Computed values

Compound, Case, Functional, Remark, Quadrupole coupling C_Q of ¹¹⁵In [MHz], Field-gradient asymmetry η
amorphous InGaZnO4 of low density (5.53 g/cm³), "In atom (bonded to 6 O; 3.79 Å from the defect) at an O vacancy (charge 0; the missing O was bonded to 1 In, 1 Ga and 1 Zn; nearest metals Zn at 2.2 Å, In at 2.2 Å, Ga at 2.6 Å, Zn at 3.2 Å and Zn at 3.3 Å)", r²SCAN, "such values missed their lab check, which had only other elements; a learned potential made the glass; it may ionize in a larger cell; the sign means little, as η is near 1", 229, 0.97